Calculated properties

We ran HSE06 ΔSCF on r²SCAN+rVV10 geometries on a C atom (in C3H7Cl2HfO; bonded to H, O and 2 C) of the adsorbed product of the step O-HfCl3* + iPrOH → O-HfCl2(OiPr)* + HCl (earlier: HfCl4 binds at O-H and loses Cl as HCl) on SiO2(101) (α-cristobalite, single SiOH: 4.9 nm⁻²) (coverage 0.61 per nm²) (remark: its lab check passed, but had no case like this; the product may have lower forms) and found that its C 1s core-electron binding energy (CEBE) from the adsorbate-free substrate's vacuum level on a scale anchored to one measured line is 292.00 eV.